{"compound": "the Σ17 (223)[1-10] symmetric tilt grain boundary in fcc Ir", "method": "LAK + Landauer transport", "remark": "the same calculation in r2SCAN missed its lab check", "specific resistance [fΩ m²]": 0.563, "mean electron reflection probability [%]": 51.9, "Landauer conductance per area [×10¹⁵ S/m²]": 0.9204}
{"compound": "densified non-crystalline SiO₂", "system": "one Xe atom, at the bottleneck of one simulation cell, within a ring of 7 Si and 7 O, centered 1.89 Å from the nearest atom of the unperturbed glass, shortest contact Xe···O 2.73 Å", "method": "r2SCAN+rVV10", "remark": "not checked against measurements; the glass is a bond-switching model", "barrier to permeation (highest point of the easiest path through the glass, relative to the free gas) [eV]": 4.57, "barrier to diffusion (highest point of the easiest path through the glass, relative to the lowest site) [eV]": 3.88, "zero-point correction to the barrier to permeation [eV]": 0.02}
{"compound": "low-density a-InGaZnO₄ (ρ = 5.53 g/cm³)", "system": "O atom (of a hydroxyl; neighbours Ga at 1.92 Å (which has 5 O), Zn at 2.09 Å (4 O), Zn at 2.13 Å (4 O); H at 0.979 Å; 0.98 Å from the defect) at interstitial H (charge +1; as a hydroxyl; nearest metals Zn at 2.4 Å, Zn at 2.4 Å, Zn at 2.4 Å, Ga at 2.4 Å and In at 2.7 Å)", "method": "HSE06 ΔSCF on r2SCAN geometries", "remark": "a learned potential made the glass; without the cell's charged background, about 0.2 eV higher per unit of positive charge", "core-level O 1s binding-energy shift (relative to its element's mean in the defect-free film) [eV]": 1.75}
{"compound": "clean Ru(0001)", "system": "tetrakis(tert-butoxo)hafnium adsorbed on a full inhibitor layer of butanal (bound by butanal → C4H7O* + ½ H2; 3.8 per nm²), surface cell area 1.57 nm², p = 10 Pa", "method": "transition-state theory on optB88-vdW//r2SCAN+rVV10", "remark": "not checked against measurements; with estimated vibrations", "log10 of the equilibrium fractional coverage by the intact molecule, ignoring reactions (250 °C)": -4.6}
{"compound": "a 5-layer stack of WSe2 in AbA BcB CaC AcA BaB stacking", "system": "sites lettered from the bottom, anions in capitals", "method": "rev-vdW-DF2", "remark": "not checked against measurements", "spacing between the facing atomic planes of layers 1 and 2 (from the bottom) [Å]": 3.185, "spacing between the facing atomic planes of layers 2 and 3 (from the bottom) [Å]": 3.185, "spacing between the facing atomic planes of layers 3 and 4 (from the bottom) [Å]": 3.177, "spacing between the facing atomic planes of layers 4 and 5 (from the bottom) [Å]": 3.185}
{"compound": "gas-phase reaction AlMe2Cl + HF → AlMe2F + HCl", "method": "PBE0-D3(BJ)", "magnitude of the transition state's imaginary frequency [cm-1]": 443, "F-H distance in the transition state (breaking bond) [Å]": 1.271, "Al-Cl distance in the transition state (breaking bond) [Å]": 2.431, "Cl-H distance in the transition state (forming bond) [Å]": 1.464, "Al-F distance in the transition state (forming bond) [Å]": 1.802}
{"compound": "AlMe2Cl adsorbed on bare Si(111), with adatoms and rest atoms (2×2)", "system": "non-dissociative adsorption, θ = 0.65 nm⁻²", "method": "r2SCAN+rVV10", "remark": "partly dissociated, with a bond stretched by over 18%; at best metastable, as a reacted form is lower in r2SCAN+rVV10", "shortest bond from adsorbate Al to surface Si [Å]": 2.54, "shortest bond from adsorbate Cl to surface Si [Å]": 2.25, "largest change in Al-Cl bond length on adsorption [Å]": 0.440, "largest change in Al-C bond length on adsorption [Å]": 0.018}
{"compound": "OH-terminated monoclinic HfO₂(1̄11) (2.3 terminal and 2.3 bridging OH nm⁻²)", "system": "reaction O-H* + HfCl4 → O-HfCl3* + HCl, surface cell area 1.31 nm², p = 10 Pa", "method": "transition-state theory on optB88-vdW//r2SCAN+rVV10", "remark": "not checked against measurements; with estimated vibrations", "Arrhenius activation energy of desorption of the gaseous product (250 °C) [eV]": 0.57, "log10 of the rate constant of desorption of the gaseous product in s⁻¹ (250 °C)": 10.9}
{"compound": "LaPt₅", "space_group": "P6/mmm, No. 191", "system": "at the r2SCAN equilibrium geometry", "method": "LAK + Boltzmann transport with a constant mean free path", "remark": "the same calculation in r2SCAN missed its lab check; so anisotropic that a polycrystal's value can lie far from the mean", "apparent carrier density from the size of the mean Hall coefficient at 295 K [×10²² cm⁻³]": 5.63, "Hall mobility at 295 K per nm of mean free path [cm²/(V s)]": 1.02}
{"compound": "Mo", "space_group": "Im-3m", "system": "in uniaxial strain normal to (111), lateral lattice held", "method": "DFT-r2SCAN", "remark": "past the first instability in r2SCAN", "volume change (at 33% tensile strain) [%]": 33.0, "volume change (at 36% tensile strain) [%]": 36.0, "volume change (at 39% tensile strain) [%]": 39.0, "volume change (at 42% tensile strain) [%]": 42.0, "volume change (at 45% tensile strain) [%]": 45.0, "volume change (at 48% tensile strain) [%]": 48.0}
{"compound": "BH(NH₂)⁺ formation from gas-phase BH₂(NH₂) (e⁻ + BH₂(NH₂) → BH(NH₂)⁺ + H + 2e⁻)", "method": "r2SCAN-D4//ωB97X-D3(BJ)", "remark": "not checked against measurements", "thermochemical threshold energy at 0 K [eV]": 11.40}
{"compound": "amorphous HfO2 between TaN(001) electrodes", "system": "O atom (bonded to 1 Ta at 2.12 Å and 3 Hf at 2.17 to 2.22 Å; 2.0 Å into the amorphous HfO2 from the electrode's outer plane) in a stack", "method": "DFT-r2SCAN", "remark": "one small model of the interface", "Bader charge of O (ground state) [e]": -1.37, "gain of electrons on the atom with a core hole (in the bands within about 1 eV of the Fermi level)": 0.00}
{"compound": "unfunctionalized TiN(100)", "system": "ordered monolayer of the thiol C12H26S (R-SH → RS* + ½ H2, R = dodecyl)", "method": "optB88-vdW on rev-vdW-DF2 geometries", "remark": "this kind of calculation missed its lab check", "packing density with the lowest energy per molecule (out of 3.2, 3.74 and 4.48) [molecules/nm²]": 4.48}
{"compound": "OH on a (2×1)-O overlayer at threefold hollows on W(110), θ_O = 1/2 ML", "system": "non-dissociative adsorption, θ = 0.88 nm⁻²", "method": "r2SCAN+rVV10", "remark": "not checked against measurements", "adsorption energy (negative if bound) [eV]": -4.27}
{"compound": "amorphous InGaZnO_x (In/Ga/Zn molar ratio 4/1/1)", "system": "In atom (neighbours O at 2.08, 2.08, 2.10, 2.12 and 2.19 Å; nearest metal Ga at 3.01 Å; 2.25 Å from the defect) at an O vacancy (charge +2; the missing O was bonded to 3 In and 1 Zn; nearest metals In at 2.3 Å, In at 2.4 Å, In at 2.4 Å, Zn at 2.7 Å and Ga at 3.6 Å)", "method": "DFT-r2SCAN", "remark": "not checked against measurements; a learned potential made the glass; includes a lasting rearrangement of the glass; without the cell's charged background, about 0.2 eV higher per unit of positive charge; with the core hole its sign may differ", "initial-state In 1s binding-energy shift (relative to its element's mean in the defect-free film) [eV]": -0.01, "initial-state In 1s binding-energy shift (relative to the same atom without the defect) [eV]": 0.64}
{"compound": "fluorinated α-Al2O3(0001), with 15.3 bridging F per nm²", "system": "recoil ejection of AlF from the surface, kick along the outward normal to the group AlF as a whole with ligands that it shared with its neighbours, which has 3 Al-O, 2 Al-F and 1 F-Al bonds to the surface and whose Al lies 0.84 Å below the highest atom, 1.37 nm² cell at 0 K, one trajectory after a recoil of 7.416 eV", "method": "r2SCAN molecular dynamics", "remark": "may be off, as the trajectory didn't conserve energy well", "kinetic energy of the AlF along the normal (at 9.66 fs) [eV]": 5.33, "kinetic energy of the AlF along the normal (at 23.48 fs) [eV]": 2.95, "kinetic energy of the AlF along the normal (at 39.44 fs) [eV]": 1.73, "kinetic energy of the AlF along the normal (at 59.3 fs) [eV]": 1.70, "kinetic energy of the AlF along the normal (at 77.01 fs) [eV]": 1.26, "kinetic energy of the AlF along the normal (at 106.74 fs) [eV]": 0.32}